When the N<sub>O</sub>–F<sub>i</sub> pair in low quartz (SiO<sub>2</sub>) (charge +1, spin 1/2, about C1 symmetry, nucleus: Si with 3 O at 1.58 Å and 1 N at 1.84 Å, 1.84 Å from the atom with the most spin) is calculated with r2SCAN on HSE06 geometries, the net spin on the atom (in its Voronoi cell) is -0.008 electrons. We ran ωB97M(2)//PBE0-D3(BJ) on the gas-phase reaction MoF5(OtBu) → MoF5 + OtBu (remark: not checked against measurements) and found that its bond dissociation enthalpy at 298 K is 294.4 kJ/mol. We ran transition-state theory on optB88-vdW//r2SCAN+rVV10 on the reaction HfCl4 → HfCl3* + Cl* at a full inhibitor layer of ethanethiol (bound by EtSH → C2H5S* + ½ H2; 6.3 per nm²) on clean (0001) surface of ruthenium (1.57 nm² supercell, gas pressure 10 Pa) (remark: not checked against measurements; a higher saddle may lie on the way; from a constrained structure, not a true saddle; the inhibitors move aside, over an unknown barrier; with estimated vibrations) and found that its log10 of the rate constant of the reaction from the adsorbed state in s⁻¹ (250 °C) is -18.3. When gaseous Co(OSi(NH2)3)Cp is calculated with ωB97M-V//ωB97X-D3(BJ) (remark: a ground state's spin is unsure), the ground-state spin multiplicity is 4. When interstitial Mn diffusion in GaAs (path: the lowest for long-range travel, charge +2) is calculated with DFT (r2SCAN) (remark: this method missed its lab check), the migration volume (positive if pressure raises the barrier) is 3.7 Å³, the slope of the migration barrier with tensile biaxial strain in the (001) plane is -19 meV/%, the slope of the migration barrier with tensile strain under uniaxial stress along [110] (minimum over orientations) is -17 meV/% and the slope of the migration barrier with tensile strain under uniaxial stress along [110] (maximum over orientations) is -2 meV/%. We ran r2SCAN+rVV10 on one HF molecule on unsupported monolayer h-BN containing a four-vacancy cluster (one N site and its three first neighbors) with substitutional O at its 6 edge sites (remark: r2SCAN+rVV10 missed its lab check on the few such cases measured) and found that its energy relative to the free gas (at the transition state for passing through) is 0.047 eV, its adsorption energy (in its physisorption well, negative if bound) is -0.470 eV and its barrier to pass through the sheet from its physisorption well is 0.51 eV. When a Co atom (in C3CoNO4; bonded to 3 C and N) of reacted Co(CO)3(NO) (inserted into a surface Si-Si bond) on dimerized Si(100) (2×1) with a monolayer of H, one on each dimer atom (coverage = 0.85/nm2) is calculated with PBEsol ΔSCF on r2SCAN+rVV10 geometries (remark: not checked against measurements; other products may be lower; less sure, as electrons probably drifted into a level that the hole pulls down; less sure for a transition metal in a compound), the core-level Co 2p3/2 binding-energy shift (relative to Co bonded to N and 3 C in gaseous Co(CO)3(NO)) is -2.56 eV. We ran HSE06 on r2SCAN geometries on a Ga atom (bonded to 4 O; 3.32 Å from the defect) at interstitial H (charge +1; as a hydroxyl; nearest metals Ga at 2.4 Å, In at 2.6 Å, Zn at 2.8 Å, Ga at 3.2 Å and Zn at 3.3 Å) in low-density amorphous structure of InGaZnO<sub>4</sub> at 4.75 grams per cubic centimetre (remark: such values missed their lab check; a learned potential made the glass) and found that its quadrupole coupling C_Q of ⁷¹Ga is 30.8 MHz. We ran transition-state theory with Eckart tunneling on ωB97M-V//ωB97X-D3(BJ) on the vapor-phase conversion of Co(CH<sub>2</sub>CHCH<sub>2</sub>)(CO)<sub>2</sub> into Co(CH<sub>2</sub>CHCH<sub>2</sub>)(SiH<sub>2</sub>Cl)Cl(CO)<sub>2</sub> via SiH<sub>2</sub>Cl<sub>2</sub> oxidative addition (remark: this method missed its lab check on rates; may be far slower at low pressure) and found that its log10 of the rate constant in cm³ molecule⁻¹ s⁻¹ (100 °C, high-pressure limit) is -23.5, its log10 of the rate constant in cm³ molecule⁻¹ s⁻¹ (200 °C, high-pressure limit) is -21.9, its log10 of the rate constant in cm³ molecule⁻¹ s⁻¹ (300 °C, high-pressure limit) is -20.8 and its log10 of the rate constant in cm³ molecule⁻¹ s⁻¹ (400 °C, high-pressure limit) is -20.0. When GaN in the flat-layer P6_3/mmc-type hexagonal structure (planarity imposed), 33.3% of cation sites occupied by Sc (in-plane cell vectors of the wurtzite phase's (0001) plane scaled by -3% biaxial strain, one special quasi-random Ga<sub>32</sub>Sc<sub>16</sub>N<sub>48</sub> cell) is calculated with HSE06 on r2SCAN+rVV10 geometries (remark: this method missed its lab check), the computed band gap (counting any defect levels) is 2.76 eV. We ran DFT (r2SCAN) on an In atom (bonded to 5 O and 1 H; to 5 O without the defect; 2.07 Å from the defect) at an O vacancy holding one H (charge -1; as H on metal; the missing O was bonded to 3 In and 1 Zn; nearest metals Zn at 1.6 Å, In at 2.1 Å, In at 2.2 Å, In at 3.6 Å and In at 3.7 Å) in amorphous phase of In-Ga-Zn-O with 4:1:1 cation stoichiometry (remark: not checked against measurements; a learned potential made the glass; it may ionize in a larger cell; metals trap two of the electrons, and in HSE06 such forms are almost never as stable as charge +1; includes a lasting rearrangement of the glass; without the cell's charged background, about 0.2 eV higher per unit of positive charge; with the core hole its sign may differ) and found that its initial-state In 1s binding-energy shift (relative to its element's mean in the defect-free film) is 0.51 eV and its initial-state In 1s binding-energy shift (relative to the same atom without the defect) is 0.31 eV. We ran DFT (r2SCAN) on the Al<sub>Ge</sub>–H<sub>i</sub> pair in rutile GeO<sub>2</sub> in P4<sub>2</sub>/mnm (charge state 0) (remark: such values missed their lab check) and found that its initial-state O 1s binding-energy shift from the perfect crystal (one atom 1.0 Å from the defect's centre) is 1.32 eV, its initial-state O 1s binding-energy shift from the perfect crystal (one atom 1.6 Å from the defect's centre) is -0.42 eV, its initial-state O 1s binding-energy shift from the perfect crystal (one atom 2.1 Å from the defect's centre) is -0.39 eV, its initial-state O 1s binding-energy shift from the perfect crystal (one atom 2.3 Å from the defect's centre) is -0.61 eV, its initial-state Ge 2p binding-energy shift from the perfect crystal (one atom 2.4 Å from the defect's centre) is 0.19 eV and its initial-state O 1s binding-energy shift from the perfect crystal (one atom 2.6 Å from the defect's centre, the lower in value of 2 sorts there) is -0.42 eV. When a T-phase (P42/nmc) HfO<sub>2</sub> (001) film with 2 layers of metal ions and vacuum on both sides (indices referred to a 3.6 × 3.6 × 5.2 Å cell, in-plane lattice parameters optimized, as-cut areas used, clean surfaces, symmetry-constrained) is calculated with r2SCAN+rVV10 (remark: not checked against measurements; keeps its phase only while its symmetry is held; the k-mesh can miss a band edge), the ionisation energy (mean of both faces) is 8.76 eV, the electron affinity (mean of both faces) is 3.15 eV and the computed band gap (counting any surface states) is 5.61 eV. When an O atom (bonded to 1 Ga and 2 Zn; 2.91 Å from the defect) at an O vacancy holding one H (charge -1; as H on metal; the missing O was bonded to 4 Zn; nearest metals Zn at 1.1 Å, Zn at 1.6 Å, Zn at 2.2 Å, Zn at 3.2 Å and Zn at 3.3 Å) in amorphous In-Ga-Zn oxide (In:Ga:Zn = 1:1:4) is calculated with DFT (r2SCAN) (remark: not checked against measurements; a learned potential made the glass; metals trap two of the electrons, and in HSE06 such forms are almost never as stable as charge +1; includes a lasting rearrangement of the glass; without the cell's charged background, about 0.2 eV higher per unit of positive charge; with the core hole its sign may differ), the initial-state O 1s binding-energy shift (relative to its element's mean in the defect-free film) is -0.06 eV and the initial-state O 1s binding-energy shift (relative to the same atom without the defect) is 0.09 eV. When the C<sub>2</sub>F<sub>2</sub> + F channel of gas-phase C<sub>2</sub>F<sub>3</sub> dissociation (parent molecule: trifluorovinyl radical) is calculated with CCSD(T)//ωB97X-D3(BJ) (remark: not checked against measurements), the bond dissociation energy at 0 K is 3.12 eV. When a regular Si-O bond near the interface of SiO2 on GaN(1-100) (1.3 Å into the amorphous SiO2 from interface 1, total charge 0, reaction: Si-O + H2 → Si-H + H-O) is calculated with r2SCAN + harmonic transition-state theory (remark: one path at one site in one model; only H's modes are counted; no tunnelling; not checked against measurements), the kinetic isotope effect on the forward rate, hydrogen over deuterium (at 125 °C) is 1.2, the kinetic isotope effect on the forward rate, hydrogen over deuterium (at 400 °C) is 1.6, the kinetic isotope effect on the reverse rate, hydrogen over deuterium (at 125 °C) is 3.4 and the kinetic isotope effect on the reverse rate, hydrogen over deuterium (at 400 °C) is 2.3. When the gas-phase dissociation TiCl3(OPh)⁻ → TiCl2(OPh) + Cl⁻ is calculated with ωB97M-V//ωB97X-D3(BJ) (remark: not checked against measurements), the dissociation energy at 0 K is 2.90 eV. We ran DFT (r2SCAN) on interstitial C in beta-Si3N4 in P63/m (charge +2, Cs symmetry, local vibrational mode: the 2nd highest of 2, in a phonon gap) (remark: its lab check passed, but had no case like this; the structure may be metastable in r2SCAN; may lie within the host's longitudinal optical band) and found that its isotope shift of the harmonic wavenumber (¹³C in place of ¹²C at the defect's C) is -3.3 cm-1. We ran B3LYP-D4/C-PCM on the eighth transition state in the aqueous cleavage of the Si-N bond of Si(NH2)3-NHSi(OH)3 (a cluster model of silicon nitride) by HF with H3O⁺ (3 further explicit waters, etchant at 1 mol/L, its parts already together, associative path; at this point: Si-N breaks) and found that its Si-N distance (bond to the leaving group) is 2.821 Å and its magnitude of the imaginary frequency is 82 cm-1. When an O vacancy occupied by a single H atom in amorphous In-Ga-Zn-O (In:Ga:Zn = 1:3:2) (avg. over sites) is calculated with HSE06 (relaxed in HSE06) (remark: a learned potential made the glass; not checked against measurements), the lowest single-hop barrier (charge +1, from H on metal to a hydroxyl) is 1.27 eV and the lowest single-hop barrier (charge +1, H moves among the metals) is 1.72 eV. We ran r2SCAN + Boltzmann transport with a constant mean free path on Tl in P6<sub>3</sub>/mmc (geometry optimized at the r²SCAN level) (remark: this method missed its lab check) and found that its ordinary weak-field Hall coefficient at 295 K (negative if electron-like) (field along a) is -1.01 ×10⁻¹⁰ m³/C, its ordinary weak-field Hall coefficient at 295 K (negative if electron-like) (field along c) is -1.55 ×10⁻¹⁰ m³/C and its ordinary weak-field Hall coefficient at 295 K (negative if electron-like) (averaged over directions) is -1.19 ×10⁻¹⁰ m³/C. When vacancy-compensated Al-doped HfO<sub>2</sub> in the antipolar Pbca structure, 6.25% Al on cation sites, 1.56% V_O on O sites (+3% biaxial strain relative to the polar phase's (111) plane, lowest-energy orientation for this phase, one Hf<sub>30</sub>Al<sub>2</sub>O<sub>63</sub> SQS cell) is calculated with r2SCAN+rVV10, the effective coordination number of Al is 4.8, the mean bond length of Al is 1.914 Å, the effective coordination number of Hf is 6.6, the mean bond length of Hf is 2.142 Å, the effective coordination number of O is 3.3 and the mean bond length of O is 2.126 Å. When the Mg<sub>Al</sub> defect in AlRh in Pm-3m is calculated with PBEsol + defect scattering theory (remark: not checked against measurements), the residual resistivity in the dilute limit is 0.703 μΩ cm per at.%. When the removal of one surface atom as GeF2(g) on initially bare Ge(100), with buckled dimers (p(2×2)), after adsorbing 3.1 F per nm² (1.28 nm² cell) is calculated with rev-vdW-DF2//r2SCAN+rVV10 (remark: not checked against measurements; an upper bound), the removal energy (at the easiest site found, with any ligands taken from the surface) is 2.19 eV. We ran RPBE + harmonic transition-state theory on rescaled r2SCAN geometries and vibrations on interstitial C diffusion in TaN in P-6m2 (at rest C takes a site of N and pushes that atom out, in the slowest direction, along [001]) (remark: not checked against measurements; a lower path may have been missed; most of the impurity would be trapped at vacancies, so a measured diffusivity would be lower) and found that its log10 of the diffusivity in m²/s (100 °C) is -46.9, its log10 of the diffusivity in m²/s (400 °C) is -29.2, its log10 of the diffusivity in m²/s (800 °C) is -21.0, its activation energy of diffusion (Arrhenius slope at 400 °C) is 2.94 eV and its log10 of the diffusion prefactor D0 in m²/s (400 °C) is -7.2. When interstitial S at the 1/2⟨110⟩ edge dislocation in Cu in Fm-3m (Burgers vector 1/2⟨110⟩, line along ⟨112⟩, glide plane (111), one defect per 8.7 Å of line) is calculated with RPBE on PBEsol geometries (remark: the same calculation in r2SCAN missed its lab check), the binding energy to the dislocation (positive if they attract) is 1.29 eV. We ran DFT (r2SCAN) on P-doped Σ5 (001) twist grain boundary in bcc Mo (one segregated atom for every 0.99 nm² of boundary) (remark: not checked against measurements) and found that its free-surface segregation energy from a substitutional site in bulk Mo (negative if bound) (solute at its most stable site on either fracture surface) is -3.81 eV. When CuCl adsorbed on Al-terminated θ-CuAl2(001) precovered with 3.4 CH3CH(CH2)CH3 per nm² (1.46 nm² cell) is calculated with rev-vdW-DF2 (remark: this method missed its lab check on clean surfaces; the surface itself rearranges; an adsorbed state may be short-lived), the change in adsorption energy from the clean surface (positive if weaker) is 0.05 eV. When an S atom (bonded to H and C, and to 2 W of the surface) of intact adsorbed HexSH on pristine tungsten (110) substrate (coverage = 0.88/nm2) is calculated with RPBE ΔSCF on r2SCAN+rVV10 geometries (remark: its lab check passed, but had no case like this; at best metastable, as a reacted form is lower), the core-level S 2p3/2 binding energy (from the Fermi level, calibrated to one measured line) is 164.08 eV. When Al(CH<sub>3</sub>)<sub>3</sub>(ads) → Al(CH<sub>3</sub>)<sub>2</sub>(ads) + CH<sub>3</sub>(ads) on CoAl(110) (Al/Co termination, Al precoverage 14.3 nm⁻²) (0.91 nm² surface supercell) is calculated with harmonic transition-state theory on rev-vdW-DF2 (remark: this method missed its lab check on clean surfaces' barriers; no saddle, as the path falls straight to the products; may be too fast, as any rise to the separated fragments isn't counted; DFT didn't follow the whole path), the log10 of the reaction probability per collision from the gas (300 °C) is 0.0. When the F⁻ + MoF<sub>4</sub>(NH<sub>2</sub>)⁺ ion-pair channel of gas-phase MoF<sub>5</sub>(NH<sub>2</sub>) under electron impact is calculated with CCSD(T)//ωB97X-D3(BJ) (remark: not checked against measurements; some of this molecule's thresholds have a large triples correction), the thermochemical threshold energy at 0 K is 9.34 eV. We ran transition-state theory on optB88-vdW//r2SCAN+rVV10 (no better than guessing on published processes) on the initial uptake of tetrakis(dimethylamido)hafnium after the inhibitor hexamethyldisilazane (100 Pa; a full layer wherever it stays) on clean Ru(0001) vs. amorphous HfO<sub>2</sub> with 6.7 OH/nm² (precursor partial pressure 10 Pa) (remark: r2SCAN+rVV10 missed its lab check on sticking probabilities; first steps on ideal surfaces, not a film's selectivity; one patch of a glass that a learned potential made; the limits are for a further step that takes 1 s or no time; this approach missed its lab check on selectivity) and found that its lower limit of log10 of the uptake rate on Ru(0001) over that on HfO2 (150 °C) is -4.5, its lower limit of log10 of the uptake rate on Ru(0001) over that on HfO2 (250 °C) is -3.5, its upper limit of log10 of the uptake rate on Ru(0001) over that on HfO2 (150 °C) is 7.9 and its upper limit of log10 of the uptake rate on Ru(0001) over that on HfO2 (250 °C) is 6.1.